[r2SCAN+SOC] ZnInAsSe (11-20) surface (#160), slab thickness = 8.3 Å: electron affinity χ = 3.90 eV
[PBEsol+D3(BJ)] Cs2CaCl2I2 (1 0 0) surface (#139), slab thickness = 10.8 Å: electron affinity χ = 0.91 eV